Simulation summary

Task: estimate the r2SCAN meta-GGA result for the rhombohedral Rb3SnBr6 (12-32) surface (R-3, no. 148).
Answer: surface energy per unit area 0.14 J/m^2

Q: What does r2SCAN meta-GGA give for the (112) facet of tetragonal BaTaO2N (barium tantalum oxynitride) (P4/mmm, no. 123)?
A: The surface energy per unit area is 1.25 J/m^2.

Q: What does r2SCAN meta-GGA give for cubic TiGe64 (P-43m, no. 215)?
A: The modulus of rigidity (G) is 43 GPa and the Young's modulus (Y) is 106 GPa.

Task: estimate the r2SCAN meta-GGA result for the hexagonal MoRu3 (20-21) surface (P6_3/mmc, no. 194).
Answer: surface energy per unit area 2.95 J/m^2

Task: estimate the r2SCAN+rVV10 result for Mg2Pd3Au (Cmmm).
Answer: net spin moment 0.00 μB per atom

Q: What does r2SCAN+rVV10 give for rhombohedral Ti4SnSe8 (R-3m, no. 166)?
A: The atomic volume is 23.9 Å^3/atom.

Q: What does r2SCAN+rVV10 give for NiAs-type NiTe (P63/mmc)?
A: The density ρ is 8.59 g cm⁻³, the energy relative to competing phases is 35 meV/atom, the cohesive energy of the solid is 3.88 eV atom⁻¹ and the electronic density of states at the Fermi level N(EF) is 0.65 per eV per atom.
Experiment gives NiTe (P63/mmc) a density of 8.47 g/cm³ (imgreite, calculated from X-ray cell) and a cohesive energy of 3.42 eV per atom (heats of formation).

Q: What does r2SCAN, without spin-orbit coupling, over all directions give for β-sodium gallate?
A: The me* is 0.38 m0.

Task: estimate the r2SCAN meta-GGA result for Hf8Zr2NiSb5 (I422).
Answer: incompressibility 129 GPa

Task: estimate the r2SCAN+U result for Mo2O3 (R-3c).
Answer: OH* binding free energy ΔG_OH -0.50 eV, O₂ evolution overvoltage 1.99 V, Gibbs free energy change for converting adsorbed OH to adsorbed O 0.02 eV and unsigned offset of the step free energy ΔG(OH → O) from 1.6 eV 1.58 eV

Q: What does r2SCAN meta-GGA give for tetragonal Rb3Ca2F7 (P4_2/mnm, no. 136)?
A: The calculated band-gap energy is 7.00 eV.

Q: What does r2SCAN+rVV10 give for tetragonal Ba3Nb2S7 (I4/mmm, no. 139)?
A: The density ρ is 4.62 g cm⁻³, the energy relative to competing phases is 16 meV/atom, the cohesive energy of the solid is 5.35 eV atom⁻¹ and the electronic density of states at the Fermi level N(EF) is 0.23 per eV per atom.

Task: estimate the r2SCAN meta-GGA result for the tetragonal ordered Hg0.4Cd0.4Zn0.2Te (001) surface (I-4m2, no. 119) (another termination) (remark: may be polar).
Answer: surface energy per unit area 0.93 J/m^2

Q: What does the study of adsorption in HSE06+D4 (starting from r2SCAN+rVV10's structures) give for the triclinic RbSb2Se4 (10-1) surface (P-1, no. 2)?
A: The E_ads of CO (HSE06+D4) is -0.28 eV.

Task: estimate the r2SCAN meta-GGA result for the orthorhombic Mg2Ag5Al (201) surface (Pbam, no. 55) (remark: on (201), next to Ag and Mg).
Answer: energy of dissociatively adsorbed H2 with adjacent fragments, using the r²SCAN functional -0.04 eV

Task: estimate the the study of a defect (r2SCAN, against HSE06's band edges) result for a Tl interstitial defect in tetragonal ordered PbZr0.75Ti0.25O3 (I4mm, no. 107).
Answer: energy of formation of the defect with the Fermi energy at the gap centre, in the growth limit that favours it 2.70 eV and midgap interstitial formation energy E_form relative to the elemental phase 2.70 eV

Task: estimate the DFT (PBEsol) result for tetragonal Ta8W (I4/mmm, no. 139).
Answer: modulus of rigidity (G) 77 GPa and Young's modulus (Y) 206 GPa

Q: What does r2SCAN meta-GGA give for tetragonal Ti4N5 (I4/m, no. 87)?
A: The density ρ is 4.74 g cm⁻³, the energy relative to competing phases is 43 meV/atom, the cohesive energy of the solid is 6.46 eV atom⁻¹ and the electronic density of states at the Fermi level N(EF) is 0.22 per eV per atom.

Q: What does a hydrogen-like model (on r2SCAN+rVV10's band mass) give for a Na interstitial defect in orthorhombic AgGaTeSe (I2_12_12_1, no. 24) (remark: a hydrogen-like estimate)?
A: The donor level below the CBM (HSE06) is 0.01 eV and the deepest defect transition level measured from the nearer of the VBM and CBM (HSE06) is 0.01 eV.

Q: What does the study of adsorption in HSE06+D4 (starting from r2SCAN's structures) give for the orthorhombic BaPtAs2 (010) surface (Cmcm, no. 63) (slab: large)?
A: The S* adsorption energy ΔE_ads (hybrid DFT, HSE06+D4) is -0.357 eV.

Q: What does r2SCAN meta-GGA give for the orthorhombic Ti2NbSn (001) surface (Cmcm, no. 63)?
A: The E_vac − EF is 4.33 eV.

Q: What does r2SCAN meta-GGA give for cubic HfRuSb (F-43m, no. 216)?
A: The atomic volume is 20.7 Å^3/atom.

Task: estimate the optB86b-vdW result for cubic Ge7RuF32 (I-43m, no. 217).
Answer: atomic volume 15.8 Å^3/atom

Q: What does r2SCAN+rVV10 give for tetragonal Hf3Ge2 (P4/mbm, no. 127)?
A: The net spin moment is 0.00 μB per atom.

Task: estimate the r2SCAN meta-GGA result for rhombohedral LiCa3SbO6 (R-3c, no. 167).
Answer: incompressibility 99 GPa

Task: estimate the HSE06, as a correction to r2SCAN result for the (0001) facet of trigonal BaSb2O6 (barium antimonate) (P-31m, no. 162) (remark: about 2.8 eV more on a face of like energy).
Answer: E_vac − EC (HSE06) 0.76 eV and ionization energy of the lowest-energy surface (HSE06) 5.69 eV

Q: What does r2SCAN meta-GGA give for the monoclinic NaTl7Ti8W8O40F8 (11-1) surface (Cm, no. 8) (remark: may be polar)?
A: The surface energy per unit area is 0.99 J/m^2.

Task: estimate the r2SCAN+rVV10 result for cubic AgI (silver(I) iodide) (F-43m, no. 216).
Answer: energy separation to the next conduction band at the CBM 4.54 eV, closest approach in energy of the top valence band to the next lower band around the VBM 0.00 eV, hole effective mass in the lightest direction 0.82 m0, maximum eigenvalue of the hole effective-mass tensor 0.82 m0, abs(Ev↑ − Ev↓) 0.00 eV and energy separation between the highest and second-highest valence bands at the VBM k-point 0.00 eV

Q: What does DFT (PBEsol) give for rhombohedral Ti3Ir3Al2 (R3m, no. 160)?
A: The modulus of rigidity (G) is 104 GPa and the Young's modulus (Y) is 268 GPa.

Task: estimate the the RPA on parting layers (on PBEsol's orbitals, with r2SCAN+rVV10's spacing and relaxation) result for trigonal Mg2Ga2Te2S3 (P-3m1, no. 164).
Answer: E_exf (RPA) 12.4 meV Å⁻²

Task: estimate the r2SCAN meta-GGA result for orthorhombic VRhP (Pnma, no. 62).
Answer: elongation of the crystal's equilibrium form 1.03, flatness of the equilibrium crystal shape 1.04, Wulff area fraction of the main facet family 44 %, average surface energy γ_avg of the Wulff particle 1.907 J/m^2, formation energy of a 5 nm nanoparticle -0.707 eV atom⁻¹ and sphericity Ψ of the equilibrium particle shape 0.93

Q: What does r2SCAN meta-GGA give for monoclinic GeVF5 (C2/c, no. 15)?
A: The calculated band-gap energy is 0.75 eV.